LDA gives NiCo<sub>3</sub>GeSi<sub>3</sub> [R3, No. 146] (remark: doubtful: it includes the strain energy of another functional's geometry) an E<sub>f</sub> of -0.6 eV per atom.